Simulation summary

[PBEsol] Sn-doped rutile TiO₂ (1 Sn replacing Ti in 8 formula units), epitaxial (001) film, +2% in-plane biaxial strain, P1 symmetry (remark: not checked against measurements): frequency of the lowest optical mode at Γ in the 24-atom cell without LO-TO splitting = 54 1/cm, maximum zone-center optical frequency ω_max for the 24-atom cell excluding LO-TO splitting = 766 1/cm